Simulation summary

- tetragonal In2AlAs3 [I-4m2], neutral antisite aluminum on the indium sublattice (Al_In), 30 atoms per supercell: GGA-PBE mean radial displacement of the defect's first coordination shell (positive outward) -0.149 Å, largest host-atom relaxation distance 0.154 Å
- half-Heusler NiMnSb, neutral antimony vacancy (V_Sb), 24 atoms per supercell: GGA-PBEsol mean radial displacement of the defect's first coordination shell (positive outward) 0.017 Å, largest host-atom relaxation distance 0.036 Å